Computed values

SCAN0 predicts that AgCaCoH6 (F-43m) has a computed electronic band gap of 4.6 eV.